Simulation summary

Formula & Symmetry & System & Functional & Remark & Electron band mass [m₀] \\
\hline
CsLaS2 & R-3m, no. 166 & - & PBEsol+SOC & - & 0.55 \\
CMgZn & P4/nmm, no. 129 & (1,1) superlattice & TM & - & 0.32 \\
Au2Cs2SeTe & C2/m, no. 12 & (2,2) superlattice & DFT-PBEsol & - & 0.35 \\
BrClO4Sb2Sr2 & P-1, no. 2 & (2,2) superlattice & optB88-vdW & - & 0.94 \\
Mg2SSe3Zn2 & Fmm2, no. 42 & (1,1) superlattice & DFT-PBEsol & - & 0.15 \\
GeMgSb2 & I-42d, no. 122 & - & SG4 & - & 0.04 \\
O2Zr & P4_2/nmc, no. 137 & - & DFT-HSE06 & - & 0.79 \\
GdLuO3 & P-3m1, no. 164 & (2,2) superlattice & r2SCAN+SOC & doubtful & 3.38 \\
O2Sr & C2/c, no. 15 & - & BEEF-vdW & - & 1.20 \\
YLuH2ClI3 & P3m1 & 1 + 1 superlattice & DFT (LDA) & - & 0.79 \\
ZrTiCl4Br4 & P2 & 1 + 1 superlattice & r2SCAN+D3(BJ) & doubtful & 4.41 \\
SrAsH & R3m & - & DFT-r2SCAN & - & 0.37 \\
Al2AsP2SbTl2 & Pmm2, no. 25 & (1,1) superlattice & MS1 & doubtful: the gap is so narrow that the bands may be inverted & 0.04 \\
chalcopyrite As2MgSi & - & - & r2SCAN+D4 & - & 0.34 \\
Li2TaNbO4 & P-3m1 & 2 + 2 superlattice & DFT-PBEsol & - & 2.30 \\
AsCdPSi & P-4, no. 81 & (2,2) superlattice & DFT-r2SCAN & - & 0.37 \\
Al2BiGaO6 & R3, no. 146 & (1,1) superlattice & DFT-PBEsol & - & 0.59 \\
orthorhombic InO4V & - & - & PBEsol+U & - & 2.11 \\
S2Sn & I-42d, no. 122 & - & PBEsol+D3(BJ) & - & 0.37 \\
AgCuAlGaSe2Te2 & C2 & 1 + 1 superlattice & DFT-r2SCAN & - & 0.12 \\
AsCsZn & P6_3/mmc, no. 194 & - & DFT-PBEsol & - & 0.05 \\
Cs3Rb3Se5Te & P31m, no. 157 & (1,1) superlattice & rMGGAC & - & 0.42 \\
Ba2Cu2La2S3Se3 & Pm, no. 6 & (1,1) superlattice & DFT-r2SCAN & - & 0.58 \\
AlGaSSe2 & Pmm2, no. 25 & (2,2) superlattice & DFT-r2SCAN & doubtful & 0.57 \\